Computed values

| crystal | case | theory | average effective coordination number of Cl | mean bond length around Cl [Å] |
|---|---|---|---|---|
| monoclinic (P21/c) ZrO2 with N on 3.12% of the anion sites and Cl on 3.12% of the anion sites | stress-free, Zr32O60N2Cl2 cell | r2SCAN+rVV10 | 3.0 | 2.529 |